An Al-on-Hf substitution adjacent to a Ta-on-Hf substitution in baddeleyite-type HfO2 (charge +1, spin 1/2, about C1 symmetry, nucleus: Hf with 7 O at 2.03 to 2.31 Å, 2.31 Å from the atom with the most spin) was studied in DD-PBE0 on HSE06 geometries (remark: a lower, rearranged state exists; the isotropic part lacks core polarization), where its Hf-177 isotropic HFCC equals -13.8 MHz and its ¹⁷⁷Hf anisotropic hyperfine parameter b (A∥ = a + 2b) equals -0.75 MHz.